monoclinic Fe3Pt4PdNi4 [Pm], Pt_{Ni}⁰ defect (next to 4 Fe, 2 Ni, 2 Pd and 4 Pt), 24-atom simulation cell, with respect to the elemental phases; r²SCAN; defect formation enthalpy ΔH_f 0.00 eV
cubic EuB6 [Pm-3m], V_{Eu}⁰ defect, 28-atom host supercell, Eu-rich regime; SevenNet-0 (machine-learned potential); defect formation enthalpy ΔH_f 4.17 eV
rhombohedral HfSeH2 [R3m], V_{H}⁰ defect (site 2 of 2), 32-atom simulation cell, with respect to the elemental phases; r²SCAN; defect formation enthalpy ΔH_f 0.44 eV
trigonal SnSiGe2 [P3m1], Ge_{Si}⁰ defect (next to 1 Ge and 3 Sn), 32-atom simulation cell, with respect to the elemental phases; LDA (remark: doubtful: it includes the strain energy of another functional's geometry); defect formation enthalpy ΔH_f -0.13 eV